First-principles data

r²SCAN with semicore states predicts that a Zn atom (bonded to 5 O at 1.94 to 2.34 Å) in amorphous In-Ga-Zn oxide (In:Ga:Zn = 4:1:1) (defect-free, quenched sample 4) (remark: such values missed their lab check; a learned potential made the glass) has a ⁶⁷Zn quadrupole coupling constant (C_Q) of 13.1 MHz.

r²SCAN+rVV10 gives the reaction Si-O + H2O → Si-OH + H-O of one molecule with one Si-O bond in amorphous organosilicate dielectric (SiCOH) with a CH₂ bridge fraction of 0.25 (model composition Si₃₂C₁₆O₄₈H₃₂) (at one 1.62 Å bond picked for a low product, with the attacked Si bonded to 4 O, and the leaving O to 2 Si at an angle of 162° to the bond, with the molecule beside it, before it reacts) (remark: the glass is a bond-switching model) a Si···O separation of the attacked centre and the leaving atom of 1.62 Å, an internuclear distance r between the attacked silicon and the oxygen of the attacking molecule of 3.01 Å, a distance between the O of the molecule and the transferred H of 0.97 Å and a leaving O–transferred H separation of 2.95 Å.